Compound  Symmetry  Case  Theory  Remark  Result
tetragonal Fe6CoPt2Rh  P4mm  -  SevenNet-0 (machine-learned potential)  -  shear modulus (Hill average) 39.66 GPa; Young's modulus (Hill average) 95.77 GPa; elastic constant C11 82.18 GPa; elastic constant C12 22.22 GPa; elastic constant C13 48.23 GPa; elastic constant C33 112.5 GPa
trigonal Al2TeSe  P-3m1  -  HSE06+D3(BJ)  -  theoretical smallest direct gap 2.194 eV
Ni2Ag2In5Bi  P3m1  -3% biaxial strain in the (0001) plane  HSE06  doubtful  density of states within about 0.2 eV of the Fermi level 0.379 states/eV per atom; energy relative to the unstrained cell 11.72 meV/atom
cubic LaAlS3  Pm-3m  -  revM06  -  theoretical smallest direct gap 2.749 eV